First-principles data

Compound; Symmetry; Method; Average electron effective mass [m₀]
BaSrPH; Amm2; r2SCAN+rVV10; 0.60
lanthanum niobate; Cmc21; r2SCAN meta-GGA; 1.70
Na3LaEr2S6 (sodium lanthanum erbium sulfide); C2/m; r2SCAN meta-GGA; 0.62
MgScMoO4; Imma; r2SCAN+U; 2.50
SrGaCmO4; I4mm; r2SCAN meta-GGA; 1.10
C6H5N3O3; P21/c; r2SCAN+rVV10; 12.00
C14H22O2; P21; r2SCAN+rVV10; 11.00
MnTaNbO6 (manganese tantalum niobium oxide); P42nm; r2SCAN+U; 1.90
C19H15N3O; P-1; r2SCAN+rVV10; 3.40
Cs2LiAg3F12; R-3; r2SCAN meta-GGA; 13.00
Ag3P2O7; Imma; r2SCAN meta-GGA; 1.80
wolframite-type iron tungstate; -; r2SCAN+U; 3.70
BaMn(SO4)2; R-3; r2SCAN+U; 0.66
Hf2ON2; Cc; r2SCAN meta-GGA; 1.30
CuGaCl4 (copper gallium chloride); P-42c; r2SCAN meta-GGA; 0.53
TaMo2O8; Cm; r2SCAN+U; 1.50
Sr2FeNpO6 (strontium iron neptunium oxide); P21/c; r2SCAN+U; 8.50
Cu2InAlSe2S2; C2; r2SCAN meta-GGA; 0.17
MgRhF5 (magnesium rhodium fluoride); C2/c; r2SCAN meta-GGA; 2.80
TlFe2Br6Cl2; P-3; r2SCAN+U+rVV10; 0.63
Sr2MgBr6 (strontium magnesium bromide); P21/c; r2SCAN+rVV10; 0.31
Ni(BrO4)2·6H2O; P-3; r2SCAN+rVV10; 0.83
Mg6MnVO8 (magnesium manganese vanadium oxide); P4/mmm; r2SCAN+U; 0.37
bismuth chromite; R3c; r2SCAN+U; 0.56
C18H24N6NiS4; C2; r2SCAN+rVV10; 12.00
vanadium(IV) sulfate; P1; r2SCAN+U; 16.00
HoBr2Cl; C2/m; r2SCAN+rVV10; 1.30
Cu3O2(SO4); P21; r2SCAN meta-GGA; 3.20
Na4PmTm3Te8 (sodium promethium thulium telluride); R-3m; r2SCAN+rVV10; 0.49
NbBO4; I-4; r2SCAN meta-GGA; 3.40
NiMn2Fe3(PO4)6; P1; r2SCAN+U; 2.70
C18H16N6; P21/c; r2SCAN+rVV10; 8.70